Calculated properties

- cadmium stannate (Imma, no. 74), in the Mg2SnO4 lattice: HSE06 hybrid DFT calculated E_gap 2.49 eV
- YInO2S (P4mm, no. 99): PBEsol on HSE06 bands + SOC isotropically averaged electron mobility μe at 300 K 156.8 cm²/(V s), μe,ab (300 K) 123.8 cm²/(V s), c-axis component of the electron mobility tensor at 300 K 222.7 cm²/(V s)